Calculated properties

Hf2Sc2O7 (#227) by r2SCAN => electron effective mass 0.69 mₑ
Ti5Si3 (#193) by PBEsol => reflectivity R(λ = 589 nm) 56.40 %, RI at 589 nm 2.996, extinction coefficient k at 589 nm 3.394, RI at 193 nm 2.159, extinction coefficient k at 193 nm 2.426